When tetragonal Ge2Si (I-4m2) (+1% (001) biaxial strain) is calculated with HSE06@PBE, the calculated band gap is 0.8 eV. We ran HSE06@PBE on hexagonal lithium niobite (P6_3/mmc) (+1% (11-20) biaxial strain) and found that its calculated band gap is 2.3 eV. Measurements on unstrained GaAs0.5Sb0.5 (alloy, F-43m) find a band gap of 0.81 eV. We ran r2SCAN+SOC on CuAu-I-type GaAs0.5Sb0.5 (+2.4% (001) biaxial strain) (remark: doubtful: the gap is so narrow that the bands may be crossed or inverted) and found that its calculated band gap is 0.0 eV. We ran PBE+D3(BJ) on NbSn2S3Se3 (P3m1) (-4.5% biaxial strain in the (0001) plane) and found that its lattice constant a is 3.460 Å, its lattice constant c is 18.19 Å, its density is 5.842 g/cm³, its mean distance to the nearest neighbour is 2.565 Å, its shortest distance from Sn to its first shell of neighbours is 2.530 Å and its longest distance from Sn to its first shell of neighbours is 2.629 Å. We ran PET-MAD-S 1.6 (machine-learned potential) on trigonal ordered W0.5Mo0.5Al5 (P312) (uniaxially strained by -1% along [1-100]) and found that its volume is 15 Å³/atom. We ran MACE-MPA-0 (machine-learned potential) on Ta3NbC4 (Cmmm) (+3% biaxial strain in the (001) plane) and found that its energy relative to the unstrained cell is 40.31 meV/atom and its mean in-plane stress, positive in tension is 18.23 GPa. We ran MACE-MPA-0 (machine-learned potential) on trigonal MoAlNb (P3m1) and found that its volume is 16 Å³/atom. When BaTaAsO2 (P4/mmm) is calculated with r²SCAN, the energy of formation is -2.1 eV/atom. We ran MACE-MPA-0 (machine-learned potential) on monoclinic Ga2InGdO6 (Cm) and found that its volume is 13 Å³/atom. We ran PET-OMat-S+D3(BJ) (machine-learned potential) on hexagonal MoWS2Se2 (P-6m2) (+3% (0001) biaxial strain) and found that its energy relative to the unstrained cell is 24.60 meV/atom and its mean in-plane stress, positive in tension is 6.793 GPa. In experiments on Sn3N4 (γ, spinel, Fd-3m), the band gap is 1.55 eV. We ran PBE on β-tin nitride (P6_3/m) and found that its calculated smallest direct gap is 0.298 eV. When tetragonal Ag3Co3Fe2 (P4mm) is calculated with PBEsol, the density is 9.689 g/cm³, the mean distance to the nearest neighbour is 2.498 Å, the lattice constant a is 3.818 Å, the lattice constant c is 7.197 Å and the mean distance from the Ag site to its 12 nearest neighbours is 2.749 Å. We ran LDA on δ-hafnium nitride and found that its density of states within about 0.2 eV of the Fermi level is 0.293 states/eV per atom and its mean Fermi velocity is 11.27 10⁵ m/s. As measured, Au (Fm-3m) has a shear modulus of 27 GPa (fcc), a Young's modulus of 79 GPa (fcc), a C12 of 157 GPa (single crystal, 298 K, adiabatic) and a C44 of 41.5 GPa (fcc, single crystal, 298 K, adiabatic). We ran PBEsol on Au (Fm-3m) and found that its density of states at the Fermi level is 0.281 states/eV per atom, its mean Fermi velocity is 13.39 10⁵ m/s, its shear modulus (Hill average) is 24.46 GPa, its Young's modulus (Hill average) is 70.14 GPa, its elastic constant C12 is 166.8 GPa and its elastic constant C44 is 36.35 GPa. We ran LDA on half-Heusler PdScSb (remark: doubtful: the gap is so narrow that the bands may be inverted) and found that its mean electron mass is 0.85 m_e. When PbAl2ZrO6 (P4/mmm) is calculated with PBEsol, the lowest optical phonon at the zone centre (negative if imaginary) is -250.2 cm⁻¹. When cesium silver indium chloride double perovskite (at a pressure of 1 GPa) is calculated with PBE0@PBE, the calculated band gap is 3.1 eV. When Bi8Se9 (R-3m) (on the lattice of Bi8Te9) is calculated with r2SCAN+D3(BJ), the mean distance to the nearest neighbour is 2.968 Å and the mean distance from the Se site to its first shell of neighbours is 3.028 Å. When a sheet of GeBrI is calculated with PBEsol (remark: doubtful), the ionization energy is 6.3 eV. When trigonal GeSi3C3Sn (P3m1) (at a pressure of 3 GPa) is calculated with optB86b-vdW, the density of states within about 0.2 eV of the Fermi level is 0.223 states/eV per atom. We ran PET-OMat-S (machine-learned potential) on tetragonal Mo2NbRuO10 (P4mm) (remark: without LO-TO splitting) and found that its top optical phonon is 835 cm-1. We ran HSE06 on an ultrathin sheet of HfSSe and found that its calculated smallest direct gap is 2.411 eV. We ran rSCAN on cubic Co21Fe2B6 (Fm-3m) and found that its volume is 10 Å³/atom. We ran r2SCAN+rVV10 on CdI2-type hafnium diselenide (+1% (0001) biaxial strain) and found that its mean electron mass is 0.53 m_e.